Computed values

BaSr3Mg2P4 (No. 8) was studied in rev-vdW-DF2, where its calculated smallest direct gap equals 1.261 eV.